Simulation summary

| Formula | Case | Method | Remark | avg. Br-Ir ICOHP (fcc hollow, added Br bonded to 3 Ir) [eV] | Mean Br–Ir bond index ICOBI at the fcc adsorption site (added Br coordinated by 3 Ir) |
|---|---|---|---|---|---|
| initially bare Ir(111), after adsorbing 3.9 Br per nm² | 0.76 nm² cell | r2SCAN+rVV10 | from a provisional projection | -1.62 | 0.26 |